With ωB97X-D3(BJ), we obtain for the ligand-exchange pathway from NbHF4 + AlH3 to NbH2F3 + AlH2F in the gas phase a 298 K reaction entropy at 1 bar of 13.8 J/(mol K) and a reaction zero-point energy change ΔE_ZPE of 4.9 kJ mol⁻¹.

Calculations on the gas-phase ligand exchange InCl3 + GeH4 → InHCl2 + GeH3Cl with ωB97X-D3(BJ) yield a 298 K reaction entropy at 1 bar of 22.5 J/(mol K) and a reaction zero-point energy change ΔE_ZPE of -0.3 kJ mol⁻¹.